optB88-vdW//rev-vdW-DF2 predicts that CH₂NH₂* dissociation to CH₂NH* + H* on the Ti₅Si₃(0001) surface exposing both Si and Ti (remark: not checked against measurements; the program warned about an electronic state) has an energy of reaction with all species adsorbed separately of -0.92 eV. rev-vdW-DF2 predicts that the reaction SiHCl3* → SiHCl2* + Cl* on Si-terminated PtSi(011) (axes b < a < c) precovered with 6.3 Cl per nm² (slab area 1.58 × 10⁻¹⁴ cm² per cell) (remark: not checked against measurements; the layer rearranges into a higher form than its reference, and a lower one may exist) has an energy of reaction with all species adsorbed separately of 0.82 eV. optB88-vdW//rev-vdW-DF2 predicts that the reaction NH₂* → NH* + H* on Al-terminated D023-ZrAl₃(110) (remark: not checked against measurements) has an energy of reaction with all species adsorbed separately of 0.10 eV. RPBE//rev-vdW-DF2 predicts that the reaction CH2OH* → HCHO* + H* on Si-terminated ZrSi2(021) (axes c < a < b) (remark: not checked against measurements) has an energy of reaction with all species adsorbed separately of -0.38 eV. RPBE//r²SCAN+rVV10 predicts that the etch step (*N)2SiCl2 + HF(g) → (*N)SiCl2F + *NH (HF breaking the Si-N back bond; once the site has reacted with 1 HCl; the site also has a dative bond to *NH2) on β-Si₃N₄(0001) with 6.0 × 10¹⁴ Cl/cm² and 6.0 × 10¹⁴ NH/cm² (simulation box with 1.50 nm² in-plane area) (remark: not checked against measurements; other bonds change too) has an energy of reaction from isolated reactants to product at the most favorable site sampled of -2.28 eV. rev-vdW-DF2//r²SCAN+rVV10 predicts that the reaction WF6 → WF5* + F* (dissociative adsorption) on adsorbate-free AlN(101̄0) (slab model with a 0.93 nm² lateral cell) (remark: not checked against measurements; other bonds change too) has a reaction energy from separated reactants to product of -6.17 eV. optB88-vdW//rev-vdW-DF2 gives the surface reaction cyclo[CH₂CH₂CH₂CH₂CH₂CH₂](ads) → cyclo[CH₂CH₂CH₂CH₂CH₂CH](ads) + H(ads) on RuAl(110) with mixed Al/Ru termination (remark: not checked against measurements) an energy of reaction with all species adsorbed separately of 0.33 eV. RPBE//r²SCAN+rVV10 gives the etch step *OH + *OH → *O + H2O(g) (H2O forming from OH and a neighbouring OH; once the site has reacted with 2 HF) on bare wz-ZnO(101̄0) slab (simulation box with 1.34 nm² in-plane area) (remark: not checked against measurements; other bonds change too; the initial surface may have a lower form) a reaction energy (to the separated products, at the best site found) of 1.01 eV. RPBE//rev-vdW-DF2 predicts that CH₂C(CH₂)NC* → CH₂CCH₂* + CN* on Ni/Si-terminated NiSi(111) (remark: not checked against measurements) has an energy of reaction with all species adsorbed separately of -0.38 eV. rev-vdW-DF2 predicts that the reaction Hf(NH2)(Cp)* → HfCp(NH)* + H* on Hf/N-terminated HfN(100) (remark: this method puts whole depositions too far uphill) has an energy of reaction with all species adsorbed separately of -0.20 eV. optB88-vdW//rev-vdW-DF2 predicts that the reaction TaH3* → TaH2* + H* on N-terminated ε-TaN(10-11) (remark: this method puts whole depositions too far uphill) has an energy of reaction with all species adsorbed separately of -0.26 eV. r²SCAN+rVV10 predicts that the etch step (*Ge)2(*GeF)SiF → the surface without it + SiF2(g) (SiF2 leaving, with its neighbour's F) on Si0.5Ge0.5(100)-(2×1), with one F on each dimer atom (at a site where one Si atom starts bonded to F at 1.59, Ge at 2.38, Ge at 2.39, Ge at 2.46 Å, 1.22 nm² cell) (remark: this method missed its lab check on desorption; for the first to leave a perfect terrace; one random arrangement of the alloy) has an energy of reaction with the products at infinite separation of 3.01 eV.